First-principles data

* ZrO2:Sc (Pca2₁, 6.25% cation-site substitution, 1.56% of O sites vacant for charge balance), clamped to the polar phase's (001) plane at 0% biaxial strain, in its own lowest orientation, one quasi-random Zr30Sc2O63 cell: HSE06 on r²SCAN+rVV10 geometries (remark: not checked against measurements) calculated Eg (counting any defect levels) 4.92 eV
* vacancy-compensated Gd-doped ZrO2 (monoclinic, P21/c) with 6.25% Gd on cation sites and 1.56% vacancies on O sites, clamped to the polar phase's (001) plane at -1% biaxial strain, in its own lowest orientation, one quasi-random Zr30Gd2O63 cell: HSE06 on r²SCAN+rVV10 geometries (remark: not checked against measurements; 4f levels left out) calculated Eg (counting any defect levels) 5.25 eV
* anatase TiO2 with 5 Ti replaced by Ge in a supercell of 8 formula units, one quasi-random cell, stress-free, space group P2: DD-PBE0 on r²SCAN+rVV10 geometries (remark: not checked against measurements) calculated Eg 4.69 eV
* antipolar orthorhombic (Pbca) HfO2 with Y on 3.12% of the cation sites and F on 1.56% of the anion sites, stress-free, one quasi-random Hf31YO63F cell: HSE06 on r²SCAN+rVV10 geometries (remark: not checked against measurements) calculated Eg (counting any defect levels) 6.03 eV